DFT results

| compound | symmetry | system | functional | result | experimental value |
|---|---|---|---|---|---|
| calcium thiogallate (CaGa2S4) | No. 66 | - | HSE06 hybrid DFT | theoretical VBM–CBM gap 3.8 eV | CaGa2S4 (orthorhombic, Fddd): band gap 4.2 eV |
| Cd2SeS | No. 156 | - | DD-RSH-CAM with spin-orbit coupling | theoretical VBM–CBM gap 2.1 eV | - |
| Zn2Au10Ca | No. 69 | neutral V(Zn), Zn-rich | r2SCAN meta-GGA | defect formation energy 0.9 eV | - |
| Cd2Ge2SbAs3 | No. 5 | - | HSE06 hybrid DFT | theoretical VBM–CBM gap 0.3 eV | - |
| AlNa3K6Sb4 | No. 194 | (10-12) facet | r2SCAN meta-GGA | r²SCAN adsorption energy E_ads of molecularly adsorbed CH4 -0.12 eV | - |
| HfTi2O6 | C2/m | - | HSE06 hybrid DFT | theoretical minimum direct band gap 4.90 eV | - |
| W8Ba7KO32 | No. 82 | - | r2SCAN meta-GGA | D_calc 6.14 g/cc; formation energy with respect to competing phases 37 meV per atom; cohesive energy of the solid 6.29 eV/atom; electronic density of states at the Fermi level N(EF) 0.37 per eV per atom | - |
| LiNbO3-type ZnSnO3 | R3c | - | HSE06 hybrid DFT | electron Fermi-surface complexity factor calculated with the HSE06 hybrid functional 1; HSE06 electron effective mass along the lightest direction 0.24 m_0; effective mass m* of electrons along the axis of largest mass from the HSE06 hybrid functional 0.24 m_0; assured electron Fermi-surface complexity factor Nv*K* at the HSE06 level 1; assured electron density-of-states effective mass (HSE06) 0.24 m_0; smallest vertical energy difference, up to 5 eV, between the electron band and the next band near the conduction band edge in HSE06 4.53 eV | - |